near-interface Si dangling bond with two Si and one Ge back-bonds in the HfO2/SiO2/Si-strained Si0.75Ge0.25(001) stack, 0.4 Å into the Si0.75Ge0.25 from interface 1, the upper (001) face of Si0.75Ge0.25 against SiO2, total charge 0, reaction: Si• + NH3 → Si-NH2 + H / r²SCAN (remark: one path at one site in one model; the bonds that change differ from those named; the released atom ends up bonded, not free; not checked against measurements) / initial-state energy on the reaction path, measured from the bare neutral dangling bond and isolated NH3 -0.77 eV / transition-state energy relative to the isolated neutral dangling bond and gas-phase NH3 0.64 eV